Computed values

PdAu4Ag3 (I4/mmm), +2.4% biaxial strain in the (001) plane
functional: optB88-vdW
near-Fermi-level density of states (DOS, window half-width ≈ 0.2 eV): 0.288 states/eV per atom

MoReSe4, sheet, +0.5% uniaxial strain along a shortest lattice vector
functional: r2SCAN+SOC
near-Fermi-level density of states (DOS, window half-width ≈ 0.2 eV): 0.533 states/eV per atom

CoGe2 (C2/m), +1% biaxial strain in the (001) plane
functional: hybrid DFT (HSE06)
near-Fermi-level density of states (DOS, window half-width ≈ 0.2 eV): 0.354 states/eV per atom

Ba4 Pt1 (Pm$\bar{3}$m)
functional: DFT-PBEsol
near-Fermi-level density of states (DOS, window half-width ≈ 0.2 eV): 0.760 states/eV per atom
G$_{VRH}$: 11.31 GPa
Young's modulus E in the Hill approximation: 28.49 GPa
single-crystal elastic constant C11: 37.75 GPa
single-crystal elastic constant C12: 10.77 GPa
single-crystal elastic constant C44: 10.05 GPa